Simulation summary

PBE0-D3(BJ)/SMD//B3LYP-D4 predicts that the attack of HF2⁻, accompanied by NH4⁺, that cleaves the Si–N bond of Si(CH3)(OH)2-NHSiH3 (a molecular model of SiCN) in water (associative mechanism, 3 additional explicit waters, preformed etchant complex at 1 mol/L) (remark: this method missed its lab check; ωB97M-V's Si-N barriers are far below those from measured etch rates) has a Gibbs energy of activation at 25 °C taken as the largest increase from the reactants or any preceding minimum of 61.0 kJ/mol and a base-10 logarithm of the per-bond Eyring rate in s⁻¹ at 25 °C and a pre-associated etchant concentration of 1 mol L⁻¹ of 2.1.